Calculated properties

tetragonal CSe2 (P42/mnm), starting from the P41212 structure by PET-OMat-S+D3(BJ) (machine-learned potential) => relative energy E_rel (reference: P42/mnm structure) -5.27 meV atom⁻¹